r2SCAN run on ordered Zr0.5Ti0.5 [P-6m2, No. 187], (1+1) SL finished: calculated band gap E_g = 0.00 eV
r²SCAN+D4 run on Cd2Zn3Se2Te3 [R3m, No. 160] finished: calculated band gap E_g = 0.72 eV
HISS run on Ti2Rh4Ni2B [I4/mmm, No. 139] finished: calculated band gap E_g = 0.00 eV
HSEsol run on NbVRuC [P-6m2] finished: calculated band gap E_g = 0.00 eV
rVV10 run on Hf2SnPtSe8 [P3m1, No. 156] (remark: doubtful: the gap is so narrow that the bands may be crossed or inverted) finished: calculated band gap E_g = 0.04 eV
MS-PBEl run on HfZr2Se3Te3 [P3m1], at 1.5 GPa finished: calculated band gap E_g = 0.00 eV
PBEsol run on Ni3Sb [P63/mmc] finished: calculated band gap E_g = 0.00 eV
HSEsol run on Mg5CdPt4Au2 [I4/mmm, No. 139], at 10 GPa finished: calculated band gap E_g = 0.00 eV
HSE06 run on KLi6PO6 [R-3m, No. 166] finished: calculated band gap E_g = 5.90 eV
HSE06 run on Na2Ag3F4Br [Cm] finished: calculated band gap E_g = 2.48 eV
r²SCAN+rVV10 run on CaNiZn4 [P-6m2, No. 187], cell parameters taken from CaNiCu4 finished: calculated band gap E_g = 0.00 eV
HSE06 run on layered LiNbO2 finished: calculated band gap E_g = 2.40 eV